Calculated properties

Pd2Cu3 [C2/m, no. 12] was studied in r²SCAN, where its reflectivity at 450 nm equals 54 %, its reflectivity at 550 nm equals 60 %, its reflectivity at 633 nm equals 64 % and its reflectivity at 650 nm equals 65 %.
CuZn2Ga [Cmcm] was studied in r²SCAN, where its reflectivity at 450 nm equals 75 %, its reflectivity at 550 nm equals 74 %, its reflectivity at 633 nm equals 70 % and its reflectivity at 650 nm equals 69 %.
Within r²SCAN, Y2Pt3ZnAl4 [P-4m2, no. 115] is found to have a reflectivity at 450 nm of 44 %, a reflectivity at 550 nm of 56 %, a reflectivity at 633 nm of 68 % and a reflectivity at 650 nm of 69 %.
Cu2SnS3 [Imm2, no. 44] was studied in r²SCAN, where its reflectivity at 450 nm equals 26 %, its reflectivity at 550 nm equals 26 %, its reflectivity at 633 nm equals 25 % and its reflectivity at 650 nm equals 27 %.
Within r²SCAN, ThMo2Si2C [P4/mmm, no. 123] is found to have a reflectivity at 450 nm of 48 %, a reflectivity at 550 nm of 50 %, a reflectivity at 633 nm of 57 % and a reflectivity at 650 nm of 57 %.
Y5Ni2Te2 [Cmcm, no. 63] was studied in r2SCAN+rVV10, where its reflectivity at 450 nm equals 36 %, its reflectivity at 550 nm equals 39 %, its reflectivity at 633 nm equals 42 % and its reflectivity at 650 nm equals 42 %.
Y2PdPt [P4/mmm] was studied in r²SCAN, where its reflectivity at 450 nm equals 35 %, its reflectivity at 550 nm equals 46 %, its reflectivity at 633 nm equals 54 % and its reflectivity at 650 nm equals 56 %.
Within r2SCAN+rVV10, BiNb3Te3 [P63/m, no. 176] is found to have a reflectivity at 450 nm of 39 %, a reflectivity at 550 nm of 41 %, a reflectivity at 633 nm of 44 % and a reflectivity at 650 nm of 45 %.
Within r²SCAN, CaBe2Ge2-type GdIr2Si2 is found to have a reflectivity at 450 nm of 44 %, a reflectivity at 550 nm of 45 %, a reflectivity at 633 nm of 53 % and a reflectivity at 650 nm of 54 %.
Within r²SCAN, LaPdAs2 [Cmcm, no. 63] is found to have a reflectivity at 450 nm of 45 %, a reflectivity at 550 nm of 49 %, a reflectivity at 633 nm of 50 % and a reflectivity at 650 nm of 49 %.
TiNiGa [P-6m2, no. 187] was studied in r²SCAN, where its reflectivity at 450 nm equals 50 %, its reflectivity at 550 nm equals 52 %, its reflectivity at 633 nm equals 52 % and its reflectivity at 650 nm equals 52 %.
Within r²SCAN, La3Pd2Zn2Si4 [Immm, no. 71] is found to have a reflectivity at 450 nm of 44 %, a reflectivity at 550 nm of 46 %, a reflectivity at 633 nm of 46 % and a reflectivity at 650 nm of 46 %.
Within r²SCAN, BaLa2Cu6 [P6/mmm, no. 191] is found to have a reflectivity at 450 nm of 49 %, a reflectivity at 550 nm of 45 %, a reflectivity at 633 nm of 64 % and a reflectivity at 650 nm of 66 %.
Ca2Rh4PdSb3 [P-4m2, no. 115] was studied in r²SCAN, where its reflectivity at 450 nm equals 49 %, its reflectivity at 550 nm equals 52 %, its reflectivity at 633 nm equals 55 % and its reflectivity at 650 nm equals 56 %.
Pd2PtTe2 [Ibam, no. 72] was studied in r²SCAN, where its reflectivity at 450 nm equals 47 %, its reflectivity at 550 nm equals 52 %, its reflectivity at 633 nm equals 56 % and its reflectivity at 650 nm equals 57 %.
EuAg2Si2 [I4/mmm, no. 139] was studied in r²SCAN, where its reflectivity at 450 nm equals 40 %, its reflectivity at 550 nm equals 44 %, its reflectivity at 633 nm equals 44 % and its reflectivity at 650 nm equals 44 %.